First-principles data

Formula, System, Functional, Remark, Isotropic ¹⁷⁷Hf hyperfine coupling a [MHz], Axial ¹⁷⁷Hf hyperfine coupling b (A∥ = a + 2b) [MHz]
monoclinic HfO2, "interstitial hydrogen complexed with niobium substituting for hafnium, charge -1, spin 1/2, about C1 symmetry, nucleus: Hf with 7 O at 2.01 to 2.27 Å, 3.9 Å from the atom with the most spin", PBEsol on HSE06 geometries, hardly checked against measurements for such a metal; the isotropic part lacks core polarization, 7.10, 0.45